When one impact of a neutral 15 eV Ar atom on single layer of WSe2 (incident along the normal, aimed at a point 0.1 Å from the highest atom, which is Se, on a line that passes 0.10 Å from Se at the top and 1.81 Å from W 1.7 Å below the top, slab at 0 K) is calculated with r2SCAN molecular dynamics (remark: one trajectory, not a mean), the greatest depth of the Ar (below the host's highest atom, negative above it) is -1.53 Å, the closest approach of the projectile to any Se atom is 1.75 Å, the greatest recoil energy of any of the slab's Se atoms is 7.48 eV and the greatest recoil energy of any of the slab's W atoms is 1.92 eV.
When one impact of a neutral 35 eV Ar atom on reconstructed F-terminated amorphous Al2O3 (incident along the normal, on a line that passes 1.32 Å from F 0.7 Å above the top and 1.45 Å from Al 0.5 Å below the top, slab at 0 K) is calculated with r2SCAN molecular dynamics (remark: one trajectory, not a mean; a learned potential made the glass), the greatest depth of the Ar (below the host's highest atom, negative above it) is 0.87 Å, the closest approach of the projectile to any Al atom is 2.03 Å, the closest approach of the projectile to any F atom is 1.73 Å, the closest approach of the projectile to any O atom is 1.68 Å, the greatest recoil energy of any of the slab's Al atoms is 1.70 eV and the greatest recoil energy of any of the slab's O atoms is 9.26 eV.
When one impact of a neutral 25 eV Ar atom on amorphous SiO2 with 4.1 nm⁻² Si-CH3 (incident along the normal, on a line that passes 1.54 Å from O 3.2 Å below the top and 1.40 Å from O 5.8 Å below the top, slab at 0 K) is calculated with r2SCAN molecular dynamics (remark: one trajectory, not a mean; a learned potential made the glass), the greatest depth of the Ar (below the host's highest atom, negative above it) is 4.80 Å, the closest approach of the projectile to any C atom is 3.19 Å, the closest approach of the projectile to any H atom is 2.20 Å, the closest approach of the projectile to any O atom is 1.88 Å and the closest approach of the projectile to any Si atom is 1.68 Å.
We ran r2SCAN molecular dynamics on one impact of a neutral 75 eV Ar atom on Si(100)-(2×1) surface with all dimers doubly occupied by Br (one per dimer atom) (incident along the normal, aimed at a point 0.1 Å from the highest atom, which is Br, on a line that passes 0.10 Å from Br 2.1 Å above the top and 0.70 Å from Si at the top, slab at 0 K) (remark: the slab is thin for this impact; one trajectory, not a mean) and found that its greatest depth of the Ar (below the host's highest atom, negative above it) is -3.17 Å.
We ran r2SCAN molecular dynamics on one impact of a neutral 50 eV Ar atom on AlN(0001) with every top Al capped, three quarters by NH2 and one quarter by NH3 (incident along the normal, on a line that passes 0.88 Å from H 0.5 Å above the top and 0.77 Å from H 0.3 Å above the top, slab at 0 K) (remark: one trajectory, not a mean) and found that its greatest depth of the Ar (below the host's highest atom, negative above it) is 1.68 Å, its closest approach of the projectile to any Al atom is 1.96 Å, its closest approach of the projectile to any H atom is 1.61 Å, its closest approach of the projectile to any N atom is 1.48 Å, its greatest recoil energy of any of the slab's N atoms is 7.68 eV and its greatest recoil energy of any of the slab's Al atoms is 14.72 eV.
When one impact of a neutral 35 eV Ar atom on clean Si0.5Ge0.5(100) with the p(2×2) buckled-dimer reconstruction (incident along the normal, on a line that passes 0.80 Å from Ge at the top and 1.81 Å from Ge 1.5 Å below the top, slab at 0 K) is calculated with r2SCAN molecular dynamics (remark: one trajectory, not a mean), the greatest depth of the Ar (below the host's highest atom, negative above it) is 0.23 Å, the closest approach of the projectile to any Ge atom is 1.49 Å, the closest approach of the projectile to any Si atom is 1.70 Å, the greatest recoil energy of any of the slab's Si atoms is 6.81 eV and the greatest recoil energy of any of the slab's Ge atoms is 16.76 eV.